r2SCAN+rVV10 predicts that BrMoNbO5 (Cm, #8) has a V/N of 15.3 Å³/atom.